Calculated properties

When ordered Mg0.5Zn0.5Se in #160 (+3% [0001] uniaxial strain) is calculated with PET-OMAD-S+D3(BJ) (machine-learned potential), the energy relative to the unstrained structure is 5.058 meV per atom and the σ (uniaxial, tension positive) is 2.352 GPa.